Computed values

r2SCAN+rVV10 predicts that BiGa2O5 (No. 129) has a computed band gap of 0.00 eV.
r2SCAN predicts that vanadium monoxide (VO) (No. 221) has a computed band gap of 0.00 eV.
r2SCAN+U predicts that CuAuCrO5 (No. 65) has a computed band gap of 0.00 eV.
HSE06 gives Be7O4N2 (No. 194) a computed band gap of 6.06 eV.
r2SCAN+rVV10 gives VSe5 (No. 63) a computed band gap of 0.00 eV.
HSE06 gives Cu2MgGeSe4 (No. 7) a computed band gap of 1.36 eV.
HSE06 gives BiSbO2Se (No. 107) a computed band gap of 1.75 eV.
HSE06 gives NaLi4Sc6Cr3O6(CO3)10 (No. 2) a computed band gap of 4.36 eV.
r2SCAN gives Sr3RuSb3 (No. 12) a computed band gap of 0.00 eV.
r2SCAN+rVV10 gives Cu3PdSbSe5 (No. 4) a computed band gap of 0.00 eV.
r2SCAN+U gives VAsO4 (I41md) a computed band gap of 0.28 eV.
r2SCAN+rVV10 gives Au3SbSe4 (Pm-3m) a computed band gap of 0.00 eV.
HSE06 gives silicon pyrophosphate (SiP2O7) (No. 176) a computed band gap of 8.19 eV.
HSE06 predicts that CaCuP4O12 (No. 15) has a computed band gap of 4.15 eV.
DD-RSH-CAM with spin-orbit coupling predicts that Cs10MnGa9O20(OH)4 (No. 1) has a computed band gap of 3.55 eV.
r2SCAN+rVV10 predicts that Cu2Ta2Se5 (No. 149) has a computed band gap of 0.00 eV.